* In3ClBr2 (P-6m2): DFT (PBEsol) B0 18 GPa
* hcp elemental magnesium, (11-20)-plane biaxial strain: -3.6%: DFT (PBEsol) (11-20) out-of-plane strain 3.944 %
* CoAg2Cu2 (R3m): MACE-MPA-0 (machine-learned potential) (remark: without LO-TO splitting) highest optical phonon frequency at Γ 211 cm⁻¹
* HfZrSi2 (P2_1/m), (001)-plane biaxial strain: +1%: DFT (PBE) electronic DOS in a window of about ±0.2 eV centered on the Fermi energy 0.243 states/eV per atom, strain energy 2.811 meV per atom, average of the two in-plane principal stresses (tension taken as positive) 2.659 GPa
* AgFeSiO4 (Pnma): PBE+U maximum site-projected spin moment 4.300 Bohr magnetons
* Hf2TiS6, atomically thin sheet: rev-vdW-DF2 electron affinity 5.7 eV
* SnGe (P-6m2), (11-20)-plane biaxial strain: +1%: PET-OMat-S (machine-learned potential) volume 30 Å³ per atom
* Sr2ZrSnO6 (P4/m), -1% biaxial strain in the (001) plane: MACE-MPA-0+D3(BJ) (machine-learned potential) volume 14 Å³ per atom